Computed values

At the r2SCAN meta-GGA level, Al4 Sb4 Te1 Zn1 in R3m, rhombohedral shows a calculated lowest direct bandgap of 1.553 eV.
At the rVV10 level, C₈H₆N₂O₂Se₄ in P1̄, triclinic (+0.8% (100) biaxial strain) shows a calculated lowest direct bandgap of 0.639 eV.